When In₃Ir₂Ag in P4/mmm, tetragonal (on the lattice of Cd3Ir2Ag) is calculated with MS-PBEl, the density of states N(E) averaged over approximately EF ± 0.2 eV is 0.534 states/eV per atom. When SrSnHgO₂I₂ in Cm, monoclinic is calculated with r²SCAN, the I-site bond distance averaged over the first neighbor shell is 3.437 Å. When LaNi₄Zn in Cmmm, orthorhombic (on the lattice of LaPd4Zn) is calculated with PBEsol, the lowest zone-centre optic mode frequency (negative when imaginary) is 22.40 1/cm. We ran HSEsol on CaNi₂P₂ in Fmmm, orthorhombic (on the lattice of SmNi2P2) and found that its density of states N(E) averaged over approximately EF ± 0.4 eV is 0.319 states/eV per atom.